| compound | symmetry | case | functional | result |
|---|---|---|---|---|
| trigonal Hg₂CdCl₂F₄ | P-3m1 | - | the Bethe-Salpeter equation (on r2SCAN's bands) | binding energy of the lowest singlet exciton by the Bethe-Salpeter equation 0.425 eV; height of the first bright exciton above the lowest singlet 0.000 meV; total oscillator strength of the first bright exciton 0.64 per nm³; best-polarised oscillator strength of the first bright exciton 1.0 per nm³; height of the lowest singlet exciton above the lowest triplet 111.6 meV |
| triclinic GaNbOCl₅ | P-1 | - | the Bethe-Salpeter equation (on r2SCAN's bands) | binding energy of the lowest singlet exciton by the Bethe-Salpeter equation 1.921 eV; height of the lowest singlet exciton above the lowest triplet 516.4 meV |
| orthorhombic CaAlB₃O₇ | Cmme | gap: G0W0 | the Bethe-Salpeter equation (on r2SCAN's bands) | binding energy of the lowest singlet exciton by the Bethe-Salpeter equation 0.889 eV; height of the first bright exciton above the lowest singlet 179 meV; separation of the lowest singlet from the first that isn't dark 0.000 meV; total oscillator strength of the first bright exciton 0.26 per nm³; best-polarised oscillator strength of the first bright exciton 0.8 per nm³; height of the lowest singlet exciton above the lowest triplet 40.4 meV |
| monoclinic CsSiPTe | C2 | - | the Bethe-Salpeter equation (on r2SCAN's bands) | binding energy of the lowest singlet exciton by the Bethe-Salpeter equation 0.496 eV; height of the first bright exciton above the lowest singlet 0.000 meV; total oscillator strength of the first bright exciton 0.39 per nm³; best-polarised oscillator strength of the first bright exciton 1.2 per nm³; height of the lowest singlet exciton above the lowest triplet 131.8 meV |
| monoclinic Rb₇Au₃W₂O₈ | Cm | - | the Bethe-Salpeter equation (on r2SCAN's bands) | binding energy of the lowest singlet exciton by the Bethe-Salpeter equation 1.393 eV; height of the first bright exciton above the lowest singlet 348 meV; separation of the lowest singlet from the first that isn't dark 0.000 meV; total oscillator strength of the first bright exciton 0.58 per nm³; best-polarised oscillator strength of the first bright exciton 1.7 per nm³; height of the lowest singlet exciton above the lowest triplet 621.4 meV |
| Y2ONF | P-3m1 | - | the Bethe-Salpeter equation (on r2SCAN's bands) | binding energy of the lowest singlet exciton by the Bethe-Salpeter equation 0.769 eV; height of the lowest singlet exciton above the lowest triplet 236.8 meV |
| monoclinic BSBr | Cc | - | the Bethe-Salpeter equation (on r2SCAN's bands) | binding energy of the lowest singlet exciton by the Bethe-Salpeter equation 0.967 eV; height of the first bright exciton above the lowest singlet 0.000 meV; total oscillator strength of the first bright exciton 3.06 per nm³; best-polarised oscillator strength of the first bright exciton 9.2 per nm³; height of the lowest singlet exciton above the lowest triplet 241.9 meV |
| rhombohedral InRhF₆ | R-3 | - | the Bethe-Salpeter equation (on r2SCAN's bands) | binding energy of the lowest singlet exciton by the Bethe-Salpeter equation 3.510 eV; separation of the first bright exciton from the lowest singlet 2824 meV; total oscillator strength of the first bright exciton 0.20 per nm³; best-polarised oscillator strength of the first bright exciton 0.3 per nm³; height of the lowest singlet exciton above the lowest triplet 602.5 meV |
| cubic ScF₃ | Pm-3m | - | the Bethe-Salpeter equation (on r2SCAN's bands) | binding energy of the lowest singlet exciton by the Bethe-Salpeter equation 2.819 eV; height of the first bright exciton above the lowest singlet 93 meV; total oscillator strength of the first bright exciton 14.26 per nm³; height of the lowest singlet exciton above the lowest triplet 136.4 meV |
| tetragonal AcHO | P4₂/mmc | - | the Bethe-Salpeter equation (on r2SCAN's bands) | binding energy of the lowest singlet exciton by the Bethe-Salpeter equation 0.326 eV; height of the first bright exciton above the lowest singlet 0.000 meV; total oscillator strength of the first bright exciton 0.52 per nm³; best-polarised oscillator strength of the first bright exciton 1.6 per nm³ |
| trigonal Cd₃SCl₄ | P3m1 | - | the Bethe-Salpeter equation (on r2SCAN's bands) | binding energy of the lowest singlet exciton by the Bethe-Salpeter equation 0.349 eV |
| CeThO4 | P4/mmm | - | the Bethe-Salpeter equation (on r2SCAN's bands) | binding energy of the lowest singlet exciton by the Bethe-Salpeter equation 0.484 eV; height of the first bright exciton above the lowest singlet 96 meV; total oscillator strength of the first bright exciton 0.60 per nm³; best-polarised oscillator strength of the first bright exciton 0.9 per nm³; height of the lowest singlet exciton above the lowest triplet 14.2 meV |